Simulation summary

1. pyrite-type PdN2 (Pa-3), O substituting for N, 1 in 32: PBEsol (remark: doubtful) substitution energy -0.65 eV
2. Pt2Al3 (P-3m1), Nb substituting for Al (6-fold site), 1 in 18: MACE-MPA-0 (machine-learned potential) substitution energy 2.26 eV
3. Ga3Al4P7 (Imm2), Zn substituting for Al (site 1 of 2), 1 in 8: WC (remark: doubtful: it includes the strain energy of another functional's geometry) substitution energy 1.63 eV
4. ordered GeSb2Se1.5Te2.5 (Cm), Bi substituting for Te (Bi_Te) (site 5 of 5), on 1 of 15 sublattice sites: vdW-DF-cx (remark: doubtful: it includes the strain energy of another functional's geometry) substitution energy 0.46 eV
5. Hf6ZrCN6 (Cm), S substituting for N (site 2 of 6), 1 in 18: PBEsol substitution energy 2.53 eV
6. Au4Pd2Ti (C2/m), W substituting for Ti (W_Ti), on 1 of 4 sublattice sites: MACE-MPA-0 (machine-learned potential) substitution energy 2.91 eV
7. Hf7ZrN8 (P-1), O substituting for N (site 3 of 4), 1 in 16: HSE06 (remark: doubtful: it includes the strain energy of another functional's geometry) substitution energy -0.89 eV
8. Ga4CoCa (P21/m), Al substituting for Co (Al_Co), on 1 of 4 sublattice sites: HSE06 substitution energy -0.07 eV